| formula | space group | functional | result |
|---|---|---|---|
| Lu(OH)2Cl | Pnma | r2SCAN+rVV10 | H 1s orbital occupancy per atom 0.3; mean energy of the filled hydrogen 1s states measured from the valence band edge -5.71 eV; Cl 3p orbital occupancy per atom 5.5; mean energy of the filled chlorine 3p states measured from the valence band edge -1.50 eV |
| C10H18N4O2 | P21212, no. 18 | r2SCAN+rVV10 | C 2p orbital occupancy per atom 2.7; mean energy of the filled carbon 2p states measured from the valence band edge -5.06 eV; H 1s orbital occupancy per atom 0.7; mean energy of the filled hydrogen 1s states measured from the valence band edge -5.65 eV; O 2p orbital occupancy per atom 4.7; mean energy of the filled oxygen 2p states measured from the valence band edge -3.19 eV |